DFT-HSE06 predicts that the (Hᵢ + N(O)) complex in quartz (silica) in P3₂21, No. 154 (charge +1, spin 1/2, about C1 symmetry, nucleus: N with 1 H at 1.03 Å and 2 Si at 1.80 to 1.81 Å, part of the defect and with the most spin) has a p contribution to the site's PAW-sphere spin magnetisation of 0.571 electrons. DFT-HSE06 predicts that the (Va(Al) + F(O)) complex in corundum (alumina) (charge 0, spin 1, about C1 symmetry, nucleus: O with 3 Al at 1.87 to 1.94 Å, with the most spin, mean of 2 alike) has a p contribution to the site's PAW-sphere spin magnetisation of 0.644 electrons. DFT-HSE06 predicts that the Nᵢ defect in β-silicon nitride (charge +2, spin 1/2, about Cs symmetry, nucleus: N with 3 Si at 1.68 to 1.76 Å, 3.35 Å from the atom with the most spin, mean of 2 alike) has a p contribution to the site's PAW-sphere spin magnetisation of 0.017 electrons. DFT-HSE06 predicts that the (Va(O) + C(N)) complex in sinoite (disilicon dinitride oxide) (charge +2, spin 1/2, about C1 symmetry, nucleus: N with 3 Si at 1.71 to 1.74 Å, 2.84 Å from the atom with the most spin) has a p contribution to the site's PAW-sphere spin magnetisation of 0.020 electrons.